- Al2O3 (amorphous, 7.2 surface F per nm²), surface Al atom (bonded to F and 4 O, and to N of the adsorbate; 1.7 Å below the adsorbate-free surface's top heavy atom) beside intact adsorbed HNMe2, coverage 0.90 × 10¹⁴ cm⁻²: PBEsol ΔSCF on r2SCAN+rVV10 geometries (remark: its lab check passed, but had no case like this; one small patch, and a learned potential made the glass; the surface is metastable, as it has a lower form) XPS chemical shift of Al 2p3/2 from the substrate component 0.35 eV